Q: What does PET-MAD-S 1.6 (machine-learned potential) give for orthorhombic Cs4H2FBr (space group Pmmm, No. 47)?
A: The ΔEf is -1.3 eV atom⁻¹.

Task: estimate the rev-vdW-DF2 result for tetragonal Ta3WMo2 (space group P4/mmm, No. 123) (remark: doubtful: it includes the strain energy of another functional's geometry).
Answer: ΔEf -0.2 eV atom⁻¹

Task: estimate the r2SCAN meta-GGA result for orthorhombic Zn2CdS3 (space group Cmc21, No. 36).
Answer: ΔEf -0.9 eV atom⁻¹

Q: What does DFT-LDA give for hexagonal Nb4B7C (space group P-6m2, No. 187) (remark: doubtful: it includes the strain energy of another functional's geometry)?
A: The ΔEf is -0.5 eV atom⁻¹.

Task: estimate the PET-OMAD-S (machine-learned potential) result for rock-salt tantalum carbide.
Answer: ΔEf -0.7 eV atom⁻¹
In experiments on it, the formation enthalpy is -144.7 kJ/mol (298 K).

Task: estimate the MACE-MPA-0+D3(BJ) (machine-learned potential) result for Ti2Pt2InBi (space group I-42d).
Answer: ΔEf -0.6 eV atom⁻¹

Q: What does DFT (PBEsol) give for tetragonal CdSnZn2Te4 (space group I-4, No. 82)?
A: The ΔEf is -0.2 eV atom⁻¹.

Q: What does HSE06 hybrid DFT give for YRh2GaSi (space group P4/nmm) (remark: doubtful: it includes the strain energy of another functional's geometry)?
A: The ΔEf is -1.2 eV atom⁻¹.

Task: estimate the SG4 result for ZrRh8Sb2 (space group Immm) (remark: doubtful: it includes the strain energy of another functional's geometry).
Answer: ΔEf -0.4 eV atom⁻¹

Q: What does r2SCAN meta-GGA give for LaAlO3 (space group Imma)?
A: The ΔEf is -3.7 eV atom⁻¹.
Experimentally, La2Al2O6 (R-3c) has a formation enthalpy of -3588 kJ/mol (298 K).

Task: estimate the optB88-vdW result for cubic Ti3Ga2N (space group P4132, No. 213) (remark: doubtful: it includes the strain energy of another functional's geometry).
Answer: ΔEf -1.0 eV atom⁻¹

Q: What does r2SCAN+SOC give for rhombohedral BaAgZn2 (space group R-3m, No. 166)?
A: The ΔEf is -0.2 eV atom⁻¹.

Task: estimate the SevenNet-0 (machine-learned potential) result for RuCoCu (space group P-3m1).
Answer: ΔEf 0.1 eV atom⁻¹

Q: What does BLYP give for monoclinic Cs2Cd2SPo2 (space group C2/m, No. 12) (remark: doubtful: it includes the strain energy of another functional's geometry)?
A: The ΔEf is -0.9 eV atom⁻¹.

Q: What does MACE-MPA-0 (machine-learned potential) give for NbSn2Te3SSe2 (space group Cm) (remark: doubtful: it includes the strain energy of another functional's geometry)?
A: The ΔEf is -0.4 eV atom⁻¹.

Task: estimate the BEEF-vdW result for trigonal Co2Ag3Cu (space group P3m1, No. 156) (remark: doubtful: it includes the strain energy of another functional's geometry).
Answer: ΔEf 0.4 eV atom⁻¹

Q: What does DFT (PBEsol) give for rhombohedral GaAl3P3Sb (space group R3m, No. 160)?
A: The ΔEf is -0.4 eV atom⁻¹.

Q: What does DFT-LDA give for Ag2BiAlS4 (space group Pmn21) (remark: doubtful: it includes the strain energy of another functional's geometry)?
A: The ΔEf is -0.5 eV atom⁻¹.

Task: estimate the MACE-MPA-0 (machine-learned potential) result for trigonal Pd2Te3 (space group P-3m1, No. 164).
Answer: ΔEf -0.4 eV atom⁻¹

Q: What does r2SCAN+SOC give for tetragonal Ta3W2Ru (space group P4/mmm, No. 123) (remark: doubtful: it includes the strain energy of another functional's geometry)?
A: The ΔEf is -0.3 eV atom⁻¹.

Task: estimate the PET-OMAD-S (machine-learned potential) result for orthorhombic Ti2PtAl3 (space group Cmmm, No. 65).
Answer: ΔEf -0.7 eV atom⁻¹

Q: What does r2SCAN meta-GGA give for monoclinic Pd2TeSe2S (space group P21, No. 4) (remark: doubtful: it includes the strain energy of another functional's geometry)?
A: The ΔEf is -0.3 eV atom⁻¹.

Task: estimate the HSE06 hybrid DFT result for CaMg2CdTe3Se (space group Immm).
Answer: ΔEf -1.1 eV atom⁻¹

Task: estimate the RPA@r2SCAN result for NbCr5RuPd (space group Pmm2) (remark: doubtful: it includes the strain energy of another functional's geometry).
Answer: ΔEf 0.1 eV atom⁻¹

Q: What does MS0 give for GaAlSb2 (space group I-42d) (remark: doubtful: it includes the strain energy of another functional's geometry)?
A: The ΔEf is -0.2 eV atom⁻¹.

Q: What does r2SCAN meta-GGA give for tetragonal LaMn12 (space group I4/mmm, No. 139) (remark: doubtful)?
A: The ΔEf is 0.2 eV atom⁻¹.

Task: estimate the DFT (PBEsol) result for Y2Pd6B (space group R-3m).
Answer: ΔEf -0.8 eV atom⁻¹

Q: What does DFT (PBEsol) give for tetragonal LaPtAuGa2 (space group P4/nmm, No. 129)?
A: The ΔEf is -0.9 eV atom⁻¹.

Task: estimate the SevenNet-l3i5 (machine-learned potential) result for orthorhombic HfMoSi (space group Pnma, No. 62).
Answer: ΔEf -0.7 eV atom⁻¹

Task: estimate the r2SCAN meta-GGA result for rhombohedral V3Cr3W2 (space group R-3m, No. 166).
Answer: ΔEf 0.1 eV atom⁻¹

Q: What does HSE06 hybrid DFT give for BaPd2Sn2 (space group P4/nmm) (remark: doubtful: it includes the strain energy of another functional's geometry)?
A: The ΔEf is -0.8 eV atom⁻¹.

Q: What does r2SCAN+D3(BJ) give for tetragonal Y2O2BrI (space group P4mm, No. 99)?
A: The ΔEf is -3.3 eV atom⁻¹.